First-principles data

orthorhombic Ti4HfN6 in Cmcm, orthorhombic, isolated B impurity by r2SCAN meta-GGA => N-site substitutional solution enthalpy of B 3.08 eV, N-site substitutional solution enthalpy of B at solute saturation 5.84 eV, ΔV per B-for-N substitution 3.4 Å3